AlH(Me-amd) adsorbed on Al/Cu-terminated η2-CuAl(001) (axes b < c < a), Me-amd: N,N'-dimethylacetamidinate by rev-vdW-DF2 → net Bader charge on the adsorbate -1.01 e, work function change on adsorption (one adsorbate per 1.23 nm²) -0.29 eV, highest harmonic wavenumber of the adsorbate 3008 cm-1
4H-CSi, manganese atom occupying a silicon lattice site, 4H, Si(k) site, charge state -2, 5 unpaired electrons by r²SCAN + T-matrix (remark: not checked against measurements; the defect's scattering is probably a little low; a charged defect's resonance can depend on the cell's size; leaves out scattering by the defect's spin or reorientation) → lowest resonant phonon-scattering frequency (sharp or broad, from the scattering phase shifts) 5.6 THz
Mo(CO)₆ on Mo(321) with 10.8 preadsorbed H atoms per nm², surface cell area 1.67 nm² by optB88-vdW//rev-vdW-DF2 (remark: the same calculation in rev-vdW-DF2 missed its lab check on clean surfaces; it may split as it lands; an adsorbed state may be short-lived) → change in adsorption energy from the clean surface (positive if weaker) 1.85 eV
wurtzite GaN in P6₃mc, #186, scandium atom occupying a gallium lattice site neighboring interstitial nitrogen, charge 0, spin 1/2, about C1 symmetry, nucleus: Sc with 5 N at 2.01 to 2.16 Å, part of the defect, 2.01 Å from the atom with the most spin by PBEsol on HSE06 geometries (remark: transition-metal guests' couplings missed their lab check) → isotropic ⁴⁵Sc hyperfine coupling a -9.78 MHz, axial ⁴⁵Sc hyperfine coupling b (A∥ = a + 2b) 3.44 MHz